First-principles data

When EtNH2 adsorbed on Si(100)-(2×1), with one Cl on each dimer atom (adsorbed without dissociation, 0.85/nm²) is calculated with HSE06-D3//r²SCAN+rVV10 (remark: not checked against measurements), the ΔE$_{ads}$ (negative means binding) is -0.49 eV.
When (CH$_3$)$_3$CNH$_2$ on NH-precovered Rh(111) (7.9 NH/nm²) (surface cell area 1.01 nm²) is calculated with RPBE//rev-vdW-DF2 (remark: the same calculation in rev-vdW-DF2 missed its lab check on clean surfaces), the binding energy to the surface (negative if bound) is 0.13 eV.
When XeF$_2$ adsorbate on a dried a-SiO$_2$ slab with strained, exposed Si and 1.4 free OH groups/nm² (adsorbed without dissociation, 0.69/nm²) is calculated with ωB97M-V//r²SCAN+rVV10 (remark: the same calculation in r2SCAN+rVV10 missed its lab check; one small patch, and a learned potential made the glass; the surface is metastable, as it has a lower form; at best metastable, as a reacted form is lower in r2SCAN+rVV10), the ΔE$_{ads}$ (negative means binding) is -0.99 eV.
When HCl adsorbed on (100)-oriented CoSi with Co/Si termination after predeposition of 16.2 Si atoms/nm² (surface cell area 1.17 nm²) is calculated with rev-vdW-DF2 (remark: this method missed its lab check on clean surfaces; the surface itself rearranges; the layer rearranges into a lower form than its reference; the layer is metastable), the binding energy to the surface (negative if bound) is -0.69 eV.
We ran vdW-DF2 on Hf(OtBu)4 adsorbed on bare β-Mo2N(001) (adsorbed without dissociation, 0.69/nm²) (remark: the same calculation in r2SCAN+rVV10 missed its lab check; the surface is metastable, as it has a lower form) and found that its ΔE$_{ads}$ (negative means binding) is -2.31 eV.
When HNMe2 adsorbed on chlorinated rutile TiO2(110), with 2.6 terminal Cl and 2.6 bridging Cl per nm² (adsorbed without dissociation, 0.87/nm²) is calculated with ωB97M-V//r²SCAN+rVV10 (remark: not checked against measurements; depends on the slab's thickness), the ΔE$_{ads}$ (negative means binding) is -1.74 eV.
When (3-aminopropyl)triethoxysilane adsorbed on Si0.5Ge0.5(100)-(2×1), with one H on each dimer atom (adsorbed without dissociation, 0.41/nm²) is calculated with r²SCAN+rVV10 (remark: not checked against measurements; one random arrangement of the alloy), the ΔE$_{ads}$ (negative means binding) is -0.68 eV.
When HfCl4 adsorbed on TiN(111), with a full layer of O in the places of the next N (coverage 1.08 per nm², intact) is calculated with rev-vdW-DF2 (remark: not checked against measurements; an idealized termination; at best metastable, as a reacted form is lower in r2SCAN+rVV10), the ΔE$_{ads}$ (negative means binding) is -0.40 eV.